- an N vacancy with added F near the interface of SiO2 on the polar faces of GaN, 1.3 Å into the GaN from interface 1, the Ga face, (0001), of GaN against SiO2: hybrid DFT (HSE06) (remark: one site in one model; the defect moves or rebonds away from this site; includes a wider rearrangement of the stack; its rebonding leaves an atom further out short of a bond; its depth differs with its charge; an unsure charge correction; not checked against measurements) binding energy (positive if bound) relative to interstitial F 4.9 Å into the GaN (Fermi level at the VBM of GaN) -0.03 eV